| Compound | System | Theory | Remark | Mean bond length ⟨r⟩ of the stretching bonds [Å] |
|---|---|---|---|---|
| Q³ α-cristobalite SiO₂(101) surface (4.9 SiOH nm⁻²) | band of the O-H stretch of OH bonded to Si (one mode per cell) at the reacting site before the step Y-O-H* + HfCl4 → Y-O-HfCl3* + HCl (earlier: YCp3 binds at O-H and loses Cp as CpH, then H2O replaces the grafted group's Cp with OH, releasing CpH (twice)), 1.6 nm² cell | rev-vdW-DF2 | one OH had gained or lost an atom beforehand, which the equation doesn't show | 0.975 |
| β-Si3N4(0001) with 6.0 F and 6.0 NH per nm² | band of the N-H stretch of weakly hydrogen-bonded NH bonded to two Si (9 modes per cell), 1.5 nm² cell | rev-vdW-DF2 | - | 1.023 |
| clean Ru(0001) | band of the symmetric Ru-C stretch of CH2 bonded to C and three Ru (mixed with the skeletal bend at Ru bonded to C and 9 Ru; one mode per cell) at the reacting site after the step ZnEt2 → ZnEt* + Et*, 1.0 nm² cell | PBEsol | the product may have lower forms | 2.170 |